CH3OH* → CH2OH* + H* on Mo(110) precovered with 2.7 CH2CHCH2/nm², A = 1.12 nm²
functional: harmonic transition-state theory on rev-vdW-DF2
remark: this method missed its lab check on clean surfaces' barriers
log10 kf(200 °C) in s⁻¹: 6.0
log10 kf(300 °C) in s⁻¹: 7.2
log10 kf(400 °C) in s⁻¹: 8.1
log10(k_rev/s⁻¹) at 300 °C, per site at unit coverages: 3.4

the reaction CCHCHCHC(C)CHC* + O* → CCHC(C)CHCCHC* + OH* on Ru(10-11)
functional: harmonic transition-state theory on RPBE//rev-vdW-DF2
log10 k_fwd (s⁻¹ per site, unit coverages) at 200 °C: -1.5
log10 k_fwd (s⁻¹ per site, unit coverages) at 300 °C: 1.1
log10 k_fwd (s⁻¹ per site, unit coverages) at 400 °C: 2.9
log10(k_rev/s⁻¹) at 300 °C, per site at unit coverages: 2.6